Computed values

Q: What does DFT (r2SCAN) give for tantalum substituting for zirconium (TaZr) in In3Ir2TiZr2 (space group #38) (1 out of 6)?
A: The density of states N(E) averaged over approximately E_F ± 0.4 eV is 0.422 states/eV per atom.

Task: estimate the r2SCAN+SOC result for WCrCo2 (space group P4/mmm).
Answer: density of states N(E) averaged over approximately E_F ± 0.4 eV 0.786 states/eV per atom

Task: estimate the DFT (LDA) result for a neutral zinc antisite on the zirconium site (ZnZr) in ScZn2Zr (space group #123) (32 atoms per supercell).
Answer: density of states N(E) averaged over approximately E_F ± 0.4 eV 0.803 states/eV per atom

Q: What does optPBE-vdW give for S8Sn2TaTi (space group #10)?
A: The density of states N(E) averaged over approximately E_F ± 0.4 eV is 0.273 states/eV per atom.

Q: What does DFT (r2SCAN) give for Ge substituting for Cu in L12 PdCu3 (space group Pm-3m) (1 in 24)?
A: The density of states N(E) averaged over approximately E_F ± 0.4 eV is 0.283 states/eV per atom.

Task: estimate the DFT (r2SCAN) result for FeGaMn2 (space group #123) (remark: doubtful: it relaxed to a cell whose proportions differ from the given one's by over 8%).
Answer: density of states N(E) averaged over approximately E_F ± 0.4 eV 0.602 states/eV per atom, spin polarization near the Fermi level -55.86 % and maximum local spin moment 3.473 μB

Q: What does hybrid DFT (HSE06) give for CaP2Pd4 (space group #136)?
A: The density of states N(E) averaged over approximately E_F ± 0.4 eV is 0.412 states/eV per atom.

Q: What does MN12-SX give for ordered Ge0.125Si0.875 (space group #166)?
A: The density of states N(E) averaged over approximately E_F ± 0.4 eV is 0.394 states/eV per atom.